DFT results

triclinic Cs4Na2Cu5AlF24 [P-1]
functional: r2SCAN+U
ρ_calc: 4.21 g/cm^3
E_hull (compound itself excluded from the hull): -26 meV atom⁻¹